formula, space group, case, functional, remark, result
LiSrBi, Pnma, "calcium on the strontium site, 1 in 8", r2SCAN, -, substitution energy 0.2 eV
ordered AlAs₀.₆Sb₀.₄(010) surface, Cm, 6.2 Å film, MS2, doubtful: it includes the strain energy of another functional's geometry, surface energy 0.8 J/m²
La8Te11S, C2, -, PET-OMat-S+D3(BJ) (machine-learned potential), -, volume 39 Å³ per atom
cesium hexabromotungstate(IV), Fm-3m, -, mBEEF, -, calculated band gap 0.0 eV
La₈Bi₂AsP₃Te₂, C2/m, -, r²SCAN+SOC, -, density of states within about 0.4 eV of the Fermi level 0.343 states/eV per atom
CaPt2ZnSi, P4/nmm, "neutral Zn interstitial, 30-atom cell", r2SCAN, -, largest shift of a host atom 0.672 Å
Ni₂CuAl₅(11-20) surface, R3m, 4.2 Å film, r2SCAN, -, mean distance to the nearest neighbour 2.456 Å; distance between the film's outermost nuclei 2.911 Å; shortest distance between two atoms 2.324 Å
ZrTi2Pd3GeSi2, Cm, -, WC, doubtful: it includes the strain energy of another functional's geometry, energy of formation -0.7 eV per atom